RPBE//r²SCAN+rVV10 gives the etch step *RuF + *F → RuF2(g) (the Ru is an adatom, and takes F from the terrace) on Ru(0001) with 4.0 F per nm² on its terrace (1.01 nm² cell) (remark: not checked against measurements) an E_rxn to the adsorbed product state of 0.33 eV and an E_rxn to the adsorbed product (lowest-energy configuration found) of 0.35 eV.
r²SCAN+rVV10//rev-vdW-DF2 gives HCOOH(ads) → COOH(ads) + H(ads) on Mo(110) at a F precoverage of 7.1 nm⁻² (cell cross-section 1.12 nm^2) (remark: not checked against measurements; the layer rearranges into a higher form than its reference, and a lower one may exist) a reaction energy for separately adsorbed reactants and products of -0.08 eV.